Computed values

Mg2CdZnSe4 in P4/mmm, -2.25% biaxial strain in the (110) plane by DFT-r2SCAN → computed energy gap 0.00 eV
AlB2-type yttrium diboride in No. 191, (0001) plane strained biaxially by +2%, remaining dimensions unchanged by DFT-r2SCAN → computed energy gap 0.00 eV [expt.: unstrained YB2 (P6/mmm): band gap = 0 eV (metallic, no gap)]
monoclinic ordered Cd$_{0.75}$Zn$_{0.25}$Te in No. 8, +3% (001) biaxial strain by DFT-r2SCAN → computed energy gap 1.03 eV
monoclinic AlInN$_{3}$Y in No. 8 by HSE06@PBE → computed energy gap 2.24 eV